* O at the Σ11 (332)[1-10] symmetric tilt grain boundary in bcc Mo, interstitial, 4.3 solute atoms per nm²: DFT-r2SCAN shortest O–Mo interatomic distance 1.99 Å, Bader charge on the oxygen solute -1.24 e, expansion normal to the boundary relative to the clean boundary 0.24 Å